DFT results

[PET-OMat-S+D3(BJ) (machine-learned potential)] MgHg3S4 (space group I-42m): Voigt–Reuss–Hill shear modulus = 17.27 GPa, E_VRH = 47.06 GPa, elastic tensor component C11 = 69.65 GPa, elastic tensor component C12 = 51.12 GPa, elastic tensor component C13 = 50.49 GPa, elastic tensor component C33 = 69.44 GPa
[PET-OMat-S (machine-learned potential)] InNaTe2 (space group No. 164): Voigt–Reuss–Hill shear modulus = 10.40 GPa, E_VRH = 27.71 GPa, elastic tensor component C11 = 47.18 GPa, elastic tensor component C12 = 24.35 GPa, elastic tensor component C13 = 16.01 GPa, elastic tensor component C33 = 41.68 GPa
[PBEsol] HgSn2Pb2Se5 (space group No. 8): Voigt–Reuss–Hill shear modulus = 23.46 GPa, E_VRH = 59.46 GPa, ν_VRH = 0.267, polycrystalline longitudinal elastic wave velocity vl = 3.105 km/s, transverse elastic wave velocity in the polycrystal = 1.750 km/s
[PET-OMat-S (machine-learned potential)] AlPd2Y3 (space group No. 123): Voigt–Reuss–Hill shear modulus = 32.77 GPa, E_VRH = 86.06 GPa, elastic tensor component C11 = 118.2 GPa, elastic tensor component C12 = 54.24 GPa, elastic tensor component C13 = 61.19 GPa, elastic tensor component C33 = 102.0 GPa
[MACE-MPA-0 (machine-learned potential)] In4CaSrO8 (space group No. 216): Voigt–Reuss–Hill shear modulus = 33.98 GPa, E_VRH = 92.58 GPa, elastic tensor component C11 = 135.5 GPa, elastic tensor component C12 = 100.1 GPa, elastic tensor component C44 = 52.52 GPa, ν_VRH = 0.362
[SevenNet-0+D3(BJ) (machine-learned potential)] AlRhI6 (space group No. 5): Voigt–Reuss–Hill shear modulus = 9.30 GPa, E_VRH = 23.88 GPa, ν_VRH = 0.284
[PET-OMat-S (machine-learned potential)] Ir2RhZn (space group Pmm2): Voigt–Reuss–Hill shear modulus = 107.6 GPa, E_VRH = 279.8 GPa, ν_VRH = 0.300, polycrystalline longitudinal elastic wave velocity vl = 4.841 km/s, transverse elastic wave velocity in the polycrystal = 2.586 km/s, ΘD (elastic) = 354.6 K
[PET-MAD-S 1.6 (machine-learned potential)] LaKGeF6 (space group No. 143): Voigt–Reuss–Hill shear modulus = 22.45 GPa, E_VRH = 57.10 GPa, elastic tensor component C11 = 74.21 GPa, elastic tensor component C12 = 25.78 GPa, elastic tensor component C13 = 20.04 GPa, elastic tensor component C33 = 95.70 GPa
[PET-OMAD-S (machine-learned potential)] MgSrRb2Sb2 (space group No. 115): Voigt–Reuss–Hill shear modulus = 10.01 GPa, E_VRH = 25.53 GPa, elastic tensor component C11 = 33.03 GPa, elastic tensor component C12 = 12.38 GPa, elastic tensor component C13 = 12.32 GPa, elastic tensor component C33 = 30.47 GPa
[PET-OMAD-S (machine-learned potential)] Cs4IF3 (space group No. 221): Voigt–Reuss–Hill shear modulus = 7.77 GPa, E_VRH = 19.82 GPa, maximum phonon frequency at Γ (simulation cell) = 145.8 1/cm, ν_VRH = 0.275, polycrystalline longitudinal elastic wave velocity vl = 2.531 km/s, transverse elastic wave velocity in the polycrystal = 1.410 km/s
[PET-OMAD-S (machine-learned potential)] HfPtCuZn (space group F-43m): Voigt–Reuss–Hill shear modulus = 19.58 GPa, E_VRH = 56.46 GPa, elastic tensor component C11 = 171.8 GPa, elastic tensor component C12 = 157.4 GPa, elastic tensor component C44 = 37.24 GPa, ν_VRH = 0.442
[PBEsol] NaCs3Te (space group No. 221): Voigt–Reuss–Hill shear modulus = 3.08 GPa, E_VRH = 7.97 GPa, elastic tensor component C11 = 17.09 GPa, elastic tensor component C12 = 1.06 GPa, elastic tensor component C44 = 1.41 GPa
[MACE-MPA-0 (machine-learned potential)] Zn3Cd3S4Se2 (space group No. 156): Voigt–Reuss–Hill shear modulus = 20.00 GPa, E_VRH = 53.45 GPa, elastic tensor component C11 = 81.19 GPa, elastic tensor component C12 = 43.50 GPa, elastic tensor component C13 = 34.15 GPa, elastic tensor component C33 = 104.4 GPa
[MACE-MPA-0 (machine-learned potential)] ReNiB2 (space group Amm2) (remark: doubtful: it relaxed to a cell whose proportions differ from the given one's by over 8%): Voigt–Reuss–Hill shear modulus = 84.26 GPa, E_VRH = 228.2 GPa, ν_VRH = 0.354, polycrystalline longitudinal elastic wave velocity vl = 5.495 km/s, transverse elastic wave velocity in the polycrystal = 2.613 km/s, ΘD (elastic) = 421.2 K
[MACE-MPA-0 (machine-learned potential)] Hg3MgSeSTe2 (space group No. 6): Voigt–Reuss–Hill shear modulus = 13.58 GPa, E_VRH = 36.37 GPa, ν_VRH = 0.339, polycrystalline longitudinal elastic wave velocity vl = 2.957 km/s, transverse elastic wave velocity in the polycrystal = 1.459 km/s, ΘD (elastic) = 153.2 K
[PET-OMAD-S (machine-learned potential)] TiZrGe2Si2 (space group No. 12): Voigt–Reuss–Hill shear modulus = 45.04 GPa, E_VRH = 119.5 GPa, ν_VRH = 0.327, polycrystalline longitudinal elastic wave velocity vl = 5.448 km/s, transverse elastic wave velocity in the polycrystal = 2.762 km/s, ΘD (elastic) = 366.1 K
[MACE-MPA-0 (machine-learned potential)] NbTaCN (space group No. 186): Voigt–Reuss–Hill shear modulus = 136.8 GPa, E_VRH = 360.6 GPa, elastic tensor component C11 = 514.3 GPa, elastic tensor component C12 = 220.1 GPa, elastic tensor component C13 = 244.9 GPa, elastic tensor component C33 = 528.2 GPa
[Stillinger-Weber (force field)] Zn5Cd2S5Te2 (space group No. 160): Voigt–Reuss–Hill shear modulus = 37.57 GPa, E_VRH = 98.98 GPa, elastic tensor component C11 = 161.4 GPa, elastic tensor component C12 = 73.63 GPa, elastic tensor component C13 = 55.90 GPa, elastic tensor component C33 = 128.6 GPa
[PBEsol] SnTl2ZnAs4 (space group No. 121): Voigt–Reuss–Hill shear modulus = 24.97 GPa, E_VRH = 64.72 GPa, elastic tensor component C11 = 73.67 GPa, elastic tensor component C12 = 42.65 GPa, elastic tensor component C13 = 42.02 GPa, elastic tensor component C33 = 75.20 GPa
[PET-OMAD-S (machine-learned potential)] CuMg2Si2 (space group No. 127): Voigt–Reuss–Hill shear modulus = 25.02 GPa, E_VRH = 67.87 GPa, elastic tensor component C11 = 115.3 GPa, elastic tensor component C12 = 79.15 GPa, elastic tensor component C13 = 52.07 GPa, elastic tensor component C33 = 115.6 GPa
[SevenNet-l3i5 (machine-learned potential)] Sn2Cd2AsSb3 (space group No. 5): Voigt–Reuss–Hill shear modulus = 10.60 GPa, E_VRH = 29.24 GPa, ν_VRH = 0.379, polycrystalline longitudinal elastic wave velocity vl = 3.164 km/s, transverse elastic wave velocity in the polycrystal = 1.398 km/s, ΘD (elastic) = 144.3 K
[WC] FeRuTiGe (space group No. 216): Voigt–Reuss–Hill shear modulus = 117.6 GPa, E_VRH = 303.1 GPa, elastic tensor component C11 = 402.5 GPa, elastic tensor component C12 = 156.5 GPa, elastic tensor component C44 = 114.2 GPa, ν_VRH = 0.288
[MACE-MPA-0 (machine-learned potential)] Ru6Nb4YLa (space group No. 139): Voigt–Reuss–Hill shear modulus = 46.53 GPa, E_VRH = 126.5 GPa, maximum phonon frequency at Γ (simulation cell) = 205.3 1/cm, enthalpy of mixing ΔH_mix from the P4/mmm end members YNb2Ru3 and LaNb2Ru3 = 10.98 meV atom⁻¹, ν_VRH = 0.359, polycrystalline longitudinal elastic wave velocity vl = 4.775 km/s
[PET-MAD-S 1.6 (machine-learned potential)] RbBa2TlI6 (space group R3): Voigt–Reuss–Hill shear modulus = 2.49 GPa, E_VRH = 6.97 GPa, elastic tensor component C11 = 16.46 GPa, elastic tensor component C12 = 12.73 GPa, elastic tensor component C13 = 9.64 GPa, elastic tensor component C33 = 12.00 GPa
[r2SCAN] GaMn2Si (space group No. 123) (remark: doubtful): Voigt–Reuss–Hill shear modulus = 73.57 GPa, E_VRH = 188.1 GPa, elastic tensor component C11 = 341.8 GPa, elastic tensor component C12 = 36.70 GPa, elastic tensor component C13 = 74.67 GPa, elastic tensor component C33 = 226.9 GPa
[MACE-MPA-0 (machine-learned potential)] GaAg2Ca3 (space group No. 123): Voigt–Reuss–Hill shear modulus = 20.80 GPa, E_VRH = 51.69 GPa, elastic tensor component C11 = 56.50 GPa, elastic tensor component C12 = 20.93 GPa, elastic tensor component C13 = 23.64 GPa, elastic tensor component C33 = 51.82 GPa
[PBEsol] SnCa2Ba3S6 (space group No. 5): Voigt–Reuss–Hill shear modulus = 26.47 GPa, E_VRH = 67.11 GPa, ν_VRH = 0.268, polycrystalline longitudinal elastic wave velocity vl = 4.541 km/s, transverse elastic wave velocity in the polycrystal = 2.558 km/s
[PET-OMat-S (machine-learned potential)] ScSbSe (space group No. 139): Voigt–Reuss–Hill shear modulus = 32.48 GPa, E_VRH = 84.24 GPa, elastic tensor component C11 = 122.4 GPa, elastic tensor component C12 = 72.59 GPa, elastic tensor component C13 = 25.17 GPa, elastic tensor component C33 = 134.3 GPa
[PET-OMat-S (machine-learned potential)] CdCsSbCl6 (space group No. 149): Voigt–Reuss–Hill shear modulus = 4.74 GPa, E_VRH = 12.71 GPa, elastic tensor component C11 = 24.30 GPa, elastic tensor component C12 = 14.40 GPa, elastic tensor component C13 = 8.19 GPa, elastic tensor component C33 = 14.96 GPa
[EAM (force field)] MgTi2Cu3 (space group P4/mmm) (remark: doubtful: it relaxed to a cell whose proportions differ from the given one's by over 8%): Voigt–Reuss–Hill shear modulus = 25.76 GPa, E_VRH = 70.74 GPa, elastic tensor component C11 = 114.9 GPa, elastic tensor component C12 = 77.03 GPa, elastic tensor component C13 = 89.89 GPa, elastic tensor component C33 = 94.21 GPa
[PET-MAD-S 1.6 (machine-learned potential)] Al3GaP2Sb2 (space group No. 160): Voigt–Reuss–Hill shear modulus = 34.31 GPa, E_VRH = 86.75 GPa, elastic tensor component C11 = 108.7 GPa, elastic tensor component C12 = 37.39 GPa, elastic tensor component C13 = 32.78 GPa, elastic tensor component C33 = 129.2 GPa
[PET-OMat-S (machine-learned potential)] PdPtCa4 (space group No. 12): Voigt–Reuss–Hill shear modulus = 4.60 GPa, E_VRH = 12.76 GPa, ν_VRH = 0.386, polycrystalline longitudinal elastic wave velocity vl = 2.518 km/s, transverse elastic wave velocity in the polycrystal = 1.084 km/s, ΘD (elastic) = 114.1 K